With DFT-r2SCAN, we obtain for BaNiZn (P6$_{3}$/mmc) a formation enthalpy of -0.07 eV atom⁻¹.
Calculations on InGa$_{4}$N$_{2}$As$_{3}$ (R3m) with DFT-r2SCAN yield a formation enthalpy of -0.20 eV atom⁻¹.
With AM05, we obtain for CaLaAuZn (F-43m) a formation enthalpy of -0.45 eV atom⁻¹.
Calculations on MgAuCuGa (F$\bar{4}$3m) with BLYP yield a formation enthalpy of -0.25 eV atom⁻¹.